Computed values

## Ba2PaSb3 (C2/m)
r2SCAN+rVV10 results
mean Bader atomic volume of barium: 30.0 Å³
mean Bader atomic volume of protactinium: 24.7 Å³
mean Bader atomic volume of antimony: 47.4 Å³

## Pt2Cm5O12 (C2/m)
DFT (r2SCAN) results
mean Bader atomic volume of platinum: 12.2 Å³
Bader basin volume averaged over Cm sites: 17.1 Å³
mean Bader atomic volume of oxygen: 13.3 Å³

## O4SnW (P2_1/c)
DFT (r2SCAN) results
mean Bader atomic volume of tin: 20.9 Å³
mean Bader atomic volume of tungsten: 9.1 Å³
mean Bader atomic volume of oxygen: 14.4 Å³

## Ag12In3Sn (P4/mmm)
DFT (r2SCAN) results
mean Bader atomic volume of silver: 18.3 Å³
mean Bader atomic volume of indium: 18.4 Å³
mean Bader atomic volume of tin: 20.6 Å³

## BiSeTe2Y4 (P2/m)
r2SCAN+rVV10 results
mean Bader atomic volume of yttrium: 17.1 Å³
mean Bader atomic volume of bismuth: 42.0 Å³
mean Bader atomic volume of tellurium: 41.1 Å³
mean Bader atomic volume of selenium: 33.2 Å³

## PbZrO3 (Pba2)
DFT (r2SCAN) results
mean Bader atomic volume of lead: 21.7 Å³
mean Bader atomic volume of zirconium: 10.1 Å³
mean Bader atomic volume of oxygen: 13.9 Å³

## Cs3In2Sb3 (Cmcm)
r2SCAN+rVV10 results
mean Bader atomic volume of cesium: 39.8 Å³
mean Bader atomic volume of indium: 27.9 Å³
mean Bader atomic volume of antimony: 45.9 Å³

## BrDyH2 (R-3m)
r2SCAN+rVV10 results
mean Bader atomic volume of dysprosium: 14.6 Å³
mean Bader atomic volume of hydrogen: 7.5 Å³
mean Bader atomic volume of bromine: 32.0 Å³

## Nb5W4 (I4/mmm)
DFT (r2SCAN) results
mean Bader atomic volume of niobium: 15.4 Å³
mean Bader atomic volume of tungsten: 18.9 Å³

## Au2Ca3In4 (C2/m)
DFT (r2SCAN) results
mean Bader atomic volume of calcium: 14.8 Å³
mean Bader atomic volume of gold: 33.2 Å³
mean Bader atomic volume of indium: 29.1 Å³

## CrCuS4Zr (Imma)
DFT (r2SCAN) results
mean Bader atomic volume of copper: 13.9 Å³
mean Bader atomic volume of chromium: 9.9 Å³
mean Bader atomic volume of zirconium: 12.2 Å³
mean Bader atomic volume of sulfur: 24.0 Å³

## Ca4Cs7N45 (P-1)
DFT (r2SCAN) results
mean Bader atomic volume of cesium: 37.1 Å³
mean Bader atomic volume of calcium: 12.4 Å³
mean Bader atomic volume of nitrogen: 15.3 Å³

## Au10Ca5Cd2 (Cmce)
DFT (r2SCAN) results
mean Bader atomic volume of calcium: 13.1 Å³
mean Bader atomic volume of gold: 25.9 Å³
mean Bader atomic volume of cadmium: 19.0 Å³

## Br8CsInPb2 (P-1)
r2SCAN+rVV10 results
mean Bader atomic volume of cesium: 38.8 Å³
mean Bader atomic volume of lead: 26.2 Å³
mean Bader atomic volume of indium: 14.9 Å³
mean Bader atomic volume of bromine: 38.2 Å³

## C6H14Cl2N8Sn (P2_1/c)
r2SCAN+rVV10 results
mean Bader atomic volume of tin: 13.8 Å³
mean Bader atomic volume of carbon: 9.6 Å³
mean Bader atomic volume of nitrogen: 13.6 Å³
mean Bader atomic volume of hydrogen: 5.4 Å³
mean Bader atomic volume of chlorine: 34.3 Å³

## DyZn12 (I4/mmm)
DFT (r2SCAN) results
mean Bader atomic volume of dysprosium: 17.3 Å³
mean Bader atomic volume of zinc: 14.9 Å³

## IrLa6Rh (P-31c)
DFT (r2SCAN) results
mean Bader atomic volume of lanthanum: 35.2 Å³
mean Bader atomic volume of rhodium: 34.9 Å³
mean Bader atomic volume of iridium: 37.2 Å³

## Y6GeC2Se3 (C2/m)
DFT (r2SCAN) results
mean Bader atomic volume of yttrium: 15.2 Å³
mean Bader atomic volume of germanium: 31.6 Å³
mean Bader atomic volume of carbon: 22.7 Å³
mean Bader atomic volume of selenium: 31.4 Å³

## BSc6Se5 (C2/m)
DFT (r2SCAN) results
mean Bader atomic volume of scandium: 11.3 Å³
mean Bader atomic volume of boron: 22.7 Å³
mean Bader atomic volume of selenium: 29.1 Å³

## RbSr2SbO5 (Immm)
DFT (r2SCAN) results
mean Bader atomic volume of rubidium: 24.4 Å³
mean Bader atomic volume of strontium: 17.1 Å³
mean Bader atomic volume of antimony: 9.0 Å³
mean Bader atomic volume of oxygen: 15.4 Å³

## CaLaCo4Si2 (P-6m2)
DFT (r2SCAN) results
mean Bader atomic volume of calcium: 15.6 Å³
mean Bader atomic volume of lanthanum: 24.6 Å³
mean Bader atomic volume of cobalt: 16.4 Å³
mean Bader atomic volume of silicon: 20.4 Å³

## H6MgSr2 (P-3m1)
DFT (r2SCAN) results
mean Bader atomic volume of strontium: 18.1 Å³
mean Bader atomic volume of magnesium: 5.7 Å³
mean Bader atomic volume of hydrogen: 11.1 Å³

## GaLa2Pd3Sn4 (P-4m2)
DFT (r2SCAN) results
mean Bader atomic volume of lanthanum: 23.8 Å³
mean Bader atomic volume of palladium: 22.9 Å³
mean Bader atomic volume of gallium: 19.7 Å³
mean Bader atomic volume of tin: 23.3 Å³

## Zr3Ti3N (Fd-3m)
DFT (r2SCAN) results
mean Bader atomic volume of zirconium: 18.1 Å³
mean Bader atomic volume of titanium: 18.5 Å³
mean Bader atomic volume of nitrogen: 13.0 Å³

## CsTe3UZn (Cmcm)
r2SCAN+rVV10 results
mean Bader atomic volume of cesium: 39.5 Å³
mean Bader atomic volume of zinc: 16.9 Å³
mean Bader atomic volume of uranium: 24.0 Å³
mean Bader atomic volume of tellurium: 47.6 Å³

## BiCl14Fr (P1)
r2SCAN+rVV10 results
mean Bader atomic volume of francium: 42.5 Å³
mean Bader atomic volume of bismuth: 22.2 Å³
mean Bader atomic volume of chlorine: 29.6 Å³

## CuGePd5 (C2/c)
DFT (r2SCAN) results
mean Bader atomic volume of palladium: 16.1 Å³
mean Bader atomic volume of copper: 11.0 Å³
mean Bader atomic volume of germanium: 12.0 Å³

## ordered Ta1.5Nb1.5Ir (Pmm2)
DFT (r2SCAN) results
mean Bader atomic volume of tantalum: 15.2 Å³
mean Bader atomic volume of niobium: 14.5 Å³
mean Bader atomic volume of iridium: 23.5 Å³

## Ba3Br2Gd2O5 (I4/mmm)
DFT (r2SCAN) results
mean Bader atomic volume of barium: 25.8 Å³
mean Bader atomic volume of gadolinium: 14.6 Å³
mean Bader atomic volume of oxygen: 16.3 Å³
mean Bader atomic volume of bromine: 36.6 Å³

## Ca3LuSb3 (Cc)
r2SCAN+rVV10 results
mean Bader atomic volume of calcium: 15.0 Å³
mean Bader atomic volume of lutetium: 17.6 Å³
mean Bader atomic volume of antimony: 46.3 Å³

## Ba2SrSc2O6 (I4/mmm)
DFT (r2SCAN) results
mean Bader atomic volume of barium: 23.9 Å³
mean Bader atomic volume of strontium: 16.2 Å³
mean Bader atomic volume of scandium: 9.3 Å³
mean Bader atomic volume of oxygen: 15.5 Å³

## GeAsP (C2)
r2SCAN+rVV10 results
mean Bader atomic volume of germanium: 18.4 Å³
mean Bader atomic volume of arsenic: 29.4 Å³
mean Bader atomic volume of phosphorus: 28.1 Å³